Simulation summary

Calculations on PbNd2Si2Se8 (space group C2/c, monoclinic) with r²SCAN+rVV10 yield a mass per unit volume of 5.66 g/cm³ and a formation energy with respect to competing phases of 8 meV per atom. Experimentally, PbNd2Si2Se8 (trigonal, R-3c) has a density of 5.69 g/cm³ (calculated from X-ray cell).
Calculations on KGaTe2 (space group I-42d) with r²SCAN+rVV10 yield a mass per unit volume of 4.29 g/cm³, a formation energy with respect to competing phases of 51 meV per atom and a cohesive energy (E$_{coh}$) of 3.01 eV per atom.
Calculations on ordered In$_{0.2}$Ga$_{0.8}$Sb (space group Imm2, no. 44) with r²SCAN yield a mass per unit volume of 5.55 g/cm³, a formation energy with respect to competing phases of 8 meV per atom and a cohesive energy (E$_{coh}$) of 2.88 eV per atom.
Calculations on Ca2CuN2 (space group I4/mmm) with r²SCAN+rVV10 yield a mass per unit volume of 3.74 g/cm³, a formation energy with respect to competing phases of 27 meV per atom, a cohesive energy (E$_{coh}$) of 4.38 eV per atom and a density of states at the Fermi level of 0.53 per eV per atom.
Calculations on MnAl$_2$Si (manganese aluminum silicide) (space group P2$_1$/c, no. 14) with r²SCAN yield a mass per unit volume of 3.84 g/cm³, a formation energy with respect to competing phases of 90 meV per atom and a cohesive energy (E$_{coh}$) of 3.93 eV per atom.
With r²SCAN, we obtain for intermetallic Ag$_2$Au$_2$In (space group C2/c, no. 15) a mass per unit volume of 13.24 g/cm³, a formation energy with respect to competing phases of 20 meV per atom, a cohesive energy (E$_{coh}$) of 3.13 eV per atom and a density of states at the Fermi level of 0.29 per eV per atom.
With r²SCAN, we obtain for Yb$_2$Cr$_2$C$_3$ (ytterbium chromium carbide) (space group C2/m, no. 12) a mass per unit volume of 8.65 g/cm³, a formation energy with respect to competing phases of -4 meV per atom, a cohesive energy (E$_{coh}$) of 5.09 eV per atom and a density of states at the Fermi level of 0.51 per eV per atom.
With r²SCAN, we obtain for monoclinic WO$_3$ (space group P2$_1$/c, no. 14) a mass per unit volume of 7.18 g/cm³, a formation energy with respect to competing phases of -48 meV per atom and a cohesive energy (E$_{coh}$) of 6.44 eV per atom. Measurements on it find a density of 7.2 g/cm³ (monoclinic) and a cohesive energy of 2439.8 kJ/mol (enthalpy of atomisation at 298.15 K).
Calculations on CsTl$_4$Sb$_2$ (cesium thallium antimonide) (space group Cmmm, no. 65) with r²SCAN+rVV10 yield a mass per unit volume of 8.13 g/cm³, a formation energy with respect to competing phases of 29 meV per atom, a cohesive energy (E$_{coh}$) of 2.43 eV per atom and a density of states at the Fermi level of 0.31 per eV per atom.
Calculations on intermetallic MgHg$_{12}$ (space group Im-3, no. 204) with GGA-PBEsol yield a mass per unit volume of 13.50 g/cm³, a formation energy with respect to competing phases of 0 meV per atom and a density of states at the Fermi level of 0.33 per eV per atom.
Calculations on GeI$_2$ (space group R-3m, no. 166) with rev-vdW-DF2 yield a mass per unit volume of 5.03 g/cm³ and a formation energy with respect to competing phases of -133 meV per atom.
Calculations on Sr2CoSi2O7 (space group P-421m) with r²SCAN+U yield a mass per unit volume of 4.01 g/cm³ and a formation energy with respect to competing phases of -17 meV per atom.
With r²SCAN+rVV10, we obtain for cubic InAs (space group F-43m, no. 216) a mass per unit volume of 5.60 g/cm³, a formation energy with respect to competing phases of -274 meV per atom and a cohesive energy (E$_{coh}$) of 3.21 eV per atom. In the lab, it shows a density of 5.66 g/cm³ (given as specific gravity) and a cohesive energy of 3.1 eV per atom (298 K).
Calculations on Sr3Rh2 (space group R-3) with r²SCAN yield a mass per unit volume of 5.29 g/cm³, a formation energy with respect to competing phases of 61 meV per atom, a cohesive energy (E$_{coh}$) of 3.41 eV per atom and a density of states at the Fermi level of 0.58 per eV per atom.
Calculations on beta-InSe (space group P63/mmc) with optB86b-vdW yield a mass per unit volume of 5.38 g/cm³ and a formation energy with respect to competing phases of -15 meV per atom. When InSe (P63/mmc) is measured, the density is 5.55 g/cm³ (hexagonal).
With r²SCAN+rVV10, we obtain for K$_3$SiF$_7$ (space group P4/mbm, no. 127) a mass per unit volume of 2.96 g/cm³, a formation energy with respect to competing phases of 0 meV per atom and a cohesive energy (E$_{coh}$) of 4.63 eV per atom.
Calculations on Cu$_2$BeGeTe$_4$ (space group I-4, no. 82) with r²SCAN yield a mass per unit volume of 5.83 g/cm³, a formation energy with respect to competing phases of 9 meV per atom and a cohesive energy (E$_{coh}$) of 3.27 eV per atom.
Calculations on Pb$_{15}$TiO$_{17}$ (lead titanium oxide) (space group Pmm2, no. 25) with r²SCAN yield a mass per unit volume of 8.78 g/cm³, a formation energy with respect to competing phases of 6 meV per atom and a cohesive energy (E$_{coh}$) of 4.32 eV per atom.
With r²SCAN, we obtain for hexagonal Li$_2$O$_2$ a mass per unit volume of 2.39 g/cm³, a formation energy with respect to competing phases of -34 meV per atom and a cohesive energy (E$_{coh}$) of 3.74 eV per atom. Experiment gives it a density of 2.31 g/cm³ (hexagonal, 298 K).
Calculations on MnNiSi (manganese nickel silicide) (space group Pnma, no. 62) with r²SCAN yield a mass per unit volume of 6.55 g/cm³, a formation energy with respect to competing phases of -70 meV per atom, a cohesive energy (E$_{coh}$) of 4.71 eV per atom and a density of states at the Fermi level of 0.24 per eV per atom.
Calculations on InSbTe$_2$ (space group R3m, no. 160) with r²SCAN+rVV10 yield a mass per unit volume of 6.24 g/cm³, a formation energy with respect to competing phases of 135 meV per atom, a cohesive energy (E$_{coh}$) of 2.77 eV per atom and a density of states at the Fermi level of 0.05 per eV per atom.
Calculations on SrGa$_4$O$_7$ (strontium gallium oxide) (space group C2/c, no. 15) with r²SCAN+rVV10 yield a mass per unit volume of 4.70 g/cm³, a formation energy with respect to competing phases of 25 meV per atom and a cohesive energy (E$_{coh}$) of 5.17 eV per atom.
With r²SCAN, we obtain for Tb2PdSb4 (space group P-4m2) a mass per unit volume of 8.29 g/cm³, a formation energy with respect to competing phases of 63 meV per atom and a density of states at the Fermi level of 0.42 per eV per atom.
Calculations on AcGaN (actinium gallium nitride) (space group R-3m, no. 166) with r²SCAN+rVV10 yield a mass per unit volume of 8.23 g/cm³, a formation energy with respect to competing phases of -22 meV per atom, a cohesive energy (E$_{coh}$) of 4.98 eV per atom and a density of states at the Fermi level of 0.05 per eV per atom.
Calculations on BSb (space group F-43m) with r²SCAN yield a mass per unit volume of 6.09 g/cm³, a formation energy with respect to competing phases of 304 meV per atom and a cohesive energy (E$_{coh}$) of 4.06 eV per atom.
With r²SCAN+rVV10, we obtain for Ag3Pb2Cl7 (space group Cmc21) a mass per unit volume of 5.59 g/cm³, a formation energy with respect to competing phases of 43 meV per atom and a cohesive energy (E$_{coh}$) of 3.10 eV per atom.
Calculations on MgZn$_2$Te$_3$ (magnesium zinc telluride) (space group Cc, no. 9) with r²SCAN+rVV10 yield a mass per unit volume of 4.99 g/cm³, a formation energy with respect to competing phases of 15 meV per atom and a cohesive energy (E$_{coh}$) of 2.80 eV per atom.
With r²SCAN+rVV10, we obtain for CdZnSi2As4 (space group I-4) a mass per unit volume of 4.93 g/cm³, a formation energy with respect to competing phases of 11 meV per atom and a cohesive energy (E$_{coh}$) of 3.33 eV per atom.
With r²SCAN+rVV10, we obtain for NaCl-type TlI a mass per unit volume of 6.55 g/cm³, a formation energy with respect to competing phases of 20 meV per atom and a cohesive energy (E$_{coh}$) of 2.61 eV per atom. When TlI (Cmcm) is measured, the cohesive energy is 425 kJ/mol (heats of formation). When TlI (yellow, Cmcm) is measured, the density is 7.09 g/cm³.
With r²SCAN, we obtain for Sr$_3$Nb$_5$O$_{15}$ (strontium niobium oxide) (space group C2/m, no. 12) a mass per unit volume of 5.12 g/cm³, a formation energy with respect to competing phases of 28 meV per atom, a cohesive energy (E$_{coh}$) of 6.59 eV per atom and a density of states at the Fermi level of 0.16 per eV per atom.
With r²SCAN, we obtain for ScAl$_2$CON (space group R-3m, no. 166) a mass per unit volume of 3.51 g/cm³, a formation energy with respect to competing phases of 24 meV per atom and a cohesive energy (E$_{coh}$) of 6.22 eV per atom.
With r²SCAN+rVV10, we obtain for Rh$_2$Si (rhodium silicide) (space group Pnma, no. 62) a mass per unit volume of 9.95 g/cm³, a formation energy with respect to competing phases of -42 meV per atom, a cohesive energy (E$_{coh}$) of 6.24 eV per atom and a density of states at the Fermi level of 0.73 per eV per atom. Experimentally, Rh2Si (Pnma) has a density of 9.899 g/cm³ (PbCl2 type, X-ray density).